DFT results

[LAK on r2SCAN geometries] amorphous Ga-Zn oxide (Ga:Zn = 1:2), O atom (bonded to 4 Zn; 3.64 Å from the defect) at an O vacancy holding one H (charge +1; as H on metal; the missing O was bonded to 4 Zn; nearest metals Zn at 1.7 Å, Zn at 1.9 Å, Zn at 2.1 Å, Zn at 2.4 Å and Zn at 3.4 Å) (remark: such values missed their lab check; a learned potential made the glass): electric quadrupole coupling constant C_Q of the O-17 nucleus = 2.26 MHz